Calculated properties

La2YScO6 (No. 146) by GGA-PBEsol => static permittivity 21.5